DFT results

formula & symmetry & system & method & result & lab value \\
\hline
FeV(BO₃)₂ & R-3 & start: HSE06 & G₀W₀@HSE06 & HSE06+G0W0 band gap 3.12 eV; spin-conserving Eg^dir (G0W0/HSE06) 3.28 eV; CBM exchange splitting (G0W0, HSE06 starting point) 1.94 eV; valence band edge spin splitting (HSE06+G0W0) 1.58 eV & - \\
CaCr₃O₄ (calcium chromium oxide) & Pm-3n & - & r²SCAN+U & K0 160 GPa & - \\
anti-Ruddlesden-Popper Ca₄Sb₂O & - & - & DFT-r2SCAN & shear modulus μ 37 GPa; Young's modulus 90 GPa & - \\
CuZn₂GaS₄ (copper zinc gallium sulfide) & I-4 & - & DFT-r2SCAN & shear modulus μ 37 GPa; Young's modulus 97 GPa & - \\
ordered MgSn₀.₆Ge₀.₄P₂ & Pna2₁ & - & DFT-HSE06 & theoretical lowest direct bandgap 2.37 eV & - \\
VFeRhGa & F-43m & - & revTPSS & maximum local moment m_max 1.61 μB; magnetization 0.00 T; unsigned degree of spin polarisation at EF 0.00 %; E(lowest non-FM order) − E(FM) -73 meV per magnetic atom & - \\
FeSe (iron(II) selenide) & P4/nmm & - & DFT-r2SCAN & volumetric mass density 5.02 g/cc; cohesive energy of the solid 4.01 eV per atom & density 6.7 g/cm³ (300 K), cohesive energy 707 kJ/mol (heats of formation) \\
intermetallic Co₃Ni₄Pt & Amm2 & - & DFT-r2SCAN & volumetric mass density 11.11 g/cc; formation energy with respect to competing phases 41 meV per atom; cohesive energy of the solid 4.83 eV per atom; electronic density of states at the Fermi level N(EF) 0.89 per eV per atom & - \\